- thermal ALD of TiN on N/Ti-terminated TiN(100) from TiCpCl3, then H2, then NH3, doses: 10 Pa for 2 s then 100 Pa for 10 s then 100 Pa for 10 s, with 5 s purges: a mean-field microkinetic model on RPBE//rev-vdW-DF2 (worse than guessing on published processes) (remark: this model missed its lab check; the model lacks some of a nitride's states, so a lack of growth may be false; the model has no sink for the precursor's carbon, so any that stays limits growth; no growth of TiN; that may be false, as this functional puts deposition too far uphill) net GPC (N, 100 °C) 0.00 atoms/nm², net GPC (Ti, 100 °C) 0.00 atoms/nm², net GPC (N, 200 °C) 0.00 atoms/nm², net GPC (Ti, 200 °C) 0.00 atoms/nm², net GPC (N, 300 °C) 0.00 atoms/nm², net GPC (Ti, 300 °C) 0.00 atoms/nm²